Computed values

Compound; Symmetry; System; Method; Remark; Surface energy [J m-2]; observed
FeCo (0 1 0); Cmmm, No. 65; thickness t = 11.9 Å; MACE-MPA-0 (machine-learned potential); -; 2.3; -
hexagonal close-packed Ag (0001); -; thickness t = 9.4 Å; MEAM (force field); -; 0.8; Ag (Fm-3m): mean surface energy = 1.14 J/m² (crystal-vapor)
Al2Si2O7 (0 0 1); C2/c, No. 15; thickness t = 8.8 Å; PBEsol; -; 1.5; -
ε-Ti2N (1 0 0); P42/mnm, No. 136; thickness t = 5.0 Å; r2SCAN; -; 2.9; -
AlBN2 (11-20); P3m1, No. 156; thickness t = 4.3 Å; PET-OMAD-S (machine-learned potential); -; 1.5; -
AuCu3-type In3Sc (1 1 1); -; thickness t = 5.1 Å; PBEsol; -; 0.8; -
rutile GeO2 (0 0 1); -; thickness t = 7.3 Å; MS2; doubtful: it includes the strain energy of another functional's geometry; 2.4; -
NbAlO4 (0 1 0); Pbcn, No. 60; thickness t = 16.9 Å; r²SCAN+D3(BJ); -; 1.5; -
PdPtS2; Pmm2; (110) surface, 15.1 Å film; PET-OMAD-S (machine-learned potential); -; 0.9; -
NiSi2 (1 1 1); Fm-3m, No. 225; thickness t = 6.2 Å; PBE; doubtful: it includes the strain energy of another functional's geometry; 1.0; -
CsCl-type RuSi (1 1 0); Pm-3m, No. 221; thickness t = 10.4 Å; MACE-MPA-0 (machine-learned potential); -; 1.7; -
ZnCdO2 (11-20); R3m, No. 160; thickness t = 3.4 Å; PBE; -; 0.5; -
Ge5STe4; Cm; (010) surface, 8.3 Å film; PET-MAD-S 1.6 (machine-learned potential); -; 0.3; -
zinc blende BP (1 1 0); F-43m, No. 216; thickness t = 20.8 Å; PBEsol; -; 2.2; -
InAlPAs; P3m1; (11-20) surface, 4.1 Å film; PBEsol; -; 0.6; -
β-MoSi2 (0001); P6222, No. 180; thickness t = 8.8 Å; revPBE; doubtful: it includes the strain energy of another functional's geometry; 1.9; -